Task: estimate the DFT (r2SCAN) result for titanium at the niobium position (next to 2 Al, 6 Mo and 6 Nb) in AlMo<sub>5</sub>Nb<sub>6</sub> (space group C2/m, No. 12) (1 in 12).
Answer: cell length a 7.881 angstrom, cell parameter along the b axis 13.69 angstrom, unit-cell edge length c 4.517 angstrom, ⟨d⟩ from the doped site to its 14 NNs 2.962 angstrom and volume change per atom -0.521 %

Q: What does hybrid DFT (HSE06) give for a thin (100)-oriented layer of Fr<sub>2</sub>I<sub>4</sub>Sn (about 9 Å thick (on the ordered crystal's own axes), with Cl for the outermost I)?
A: The electron affinity χ is 2.9 eV.